Computed values

Q: What does r2SCAN give for ScMnC2 (P63/mmc)?
A: The position of the reflectivity dip is 580 nm and the reflectance R(λ_dip) is 41 %.

Q: What does r2SCAN give for Mg4Rh2SnGe (P-6m2)?
A: The position of the reflectivity dip is 390 nm and the reflectance R(λ_dip) is 35 %.

Task: estimate the r2SCAN result for orthorhombic Ca8Si11 (calcium silicide) (Imm2, No. 44).
Answer: position of the reflectivity dip 660 nm and reflectance R(λ_dip) 35 %

Q: What does r2SCAN give for orthorhombic Ir4CuB3 (iridium copper boride) (Pmmm, No. 47)?
A: The position of the reflectivity dip is 520 nm and the reflectance R(λ_dip) is 44 %.

Q: What does r2SCAN give for tetragonal ZrPdAs2 (zirconium palladium arsenide) (P4/nmm, No. 129)?
A: The position of the reflectivity dip is 520 nm and the reflectance R(λ_dip) is 54 %.

Task: estimate the r2SCAN+rVV10 result for tetragonal Ag2BaSbAs (P4/nmm, No. 129).
Answer: position of the reflectivity dip 620 nm and reflectance R(λ_dip) 26 %

Q: What does r2SCAN give for tetragonal V-Mo-Cr compound V5Mo4Cr (P4/mmm, No. 123)?
A: The position of the reflectivity dip is 420 nm and the reflectance R(λ_dip) is 56 %.

Q: What does r2SCAN give for orthorhombic Sr-Sn compound Sr2Sn3 (Immm, No. 71)?
A: The position of the reflectivity dip is 630 nm and the reflectance R(λ_dip) is 46 %.

Task: estimate the r2SCAN result for orthorhombic Sn2ZnPt2RhY3 (Amm2, No. 38).
Answer: position of the reflectivity dip 740 nm and reflectance R(λ_dip) 43 %

Task: estimate the r2SCAN result for cubic Sc-Ru-Zn compound ScRuZn4 (F-43m, No. 216).
Answer: position of the reflectivity dip 400 nm and reflectance R(λ_dip) 55 %

Q: What does r2SCAN give for Ba2SmReO6 (Fm-3m)?
A: The position of the reflectivity dip is 690 nm and the reflectance R(λ_dip) is 2 %.

Q: What does r2SCAN give for hexagonal Ba-Mg-Au compound BaMg6Au4 (P-6m2, No. 187)?
A: The position of the reflectivity dip is 650 nm and the reflectance R(λ_dip) is 69 %.

Task: estimate the r2SCAN result for orthorhombic Ti-Nb-Pd compound TiNbPd4 (Pmmm, No. 47).
Answer: position of the reflectivity dip 570 nm and reflectance R(λ_dip) 49 %

Task: estimate the r2SCAN result for cubic Mn-Ag-Au-Zn compound MnAgAuZn (F-43m, No. 216).
Answer: position of the reflectivity dip 420 nm and reflectance R(λ_dip) 32 %

Q: What does r2SCAN give for tetragonal Ca-Rh-Pt-Ga compound CaRhPtGa2 (I-4m2, No. 119)?
A: The position of the reflectivity dip is 720 nm and the reflectance R(λ_dip) is 54 %.

Task: estimate the r2SCAN result for hexagonal SnNbS2 (tin niobium sulfide) (P-6m2, No. 187).
Answer: position of the reflectivity dip 460 nm and reflectance R(λ_dip) 42 %

Q: What does r2SCAN give for TmMgGa (P-62m)?
A: The position of the reflectivity dip is 400 nm and the reflectance R(λ_dip) is 54 %.

Q: What does r2SCAN+rVV10 give for rhombohedral Au2BiSb (gold bismuth antimonide) (R-3m, No. 166)?
A: The position of the reflectivity dip is 610 nm and the reflectance R(λ_dip) is 75 %.

Task: estimate the r2SCAN result for tetragonal SrTaO3 (strontium tantalum oxide) (P4/mbm, No. 127).
Answer: position of the reflectivity dip 420 nm and reflectance R(λ_dip) 2 %

Q: What does r2SCAN+rVV10 give for RbZnSbTe3 (Cmcm)?
A: The position of the reflectivity dip is 450 nm and the reflectance R(λ_dip) is 41 %.

Q: What does r2SCAN give for tetragonal Al2Cu2RhNiHf2 (P-4m2, No. 115)?
A: The position of the reflectivity dip is 560 nm and the reflectance R(λ_dip) is 38 %.

Q: What does r2SCAN give for orthorhombic W-Ru compound WRu3 (Pmmn, No. 59)?
A: The position of the reflectivity dip is 580 nm and the reflectance R(λ_dip) is 61 %.

Task: estimate the r2SCAN result for orthorhombic Ba-Pt-Cu-Al compound BaPtCuAl5 (Imm2, No. 44).
Answer: position of the reflectivity dip 670 nm and reflectance R(λ_dip) 53 %

Q: What does r2SCAN+rVV10 give for rhombohedral Sr-Zr-Bi compound SrZrBi2 (R-3m, No. 166)?
A: The position of the reflectivity dip is 570 nm and the reflectance R(λ_dip) is 32 %.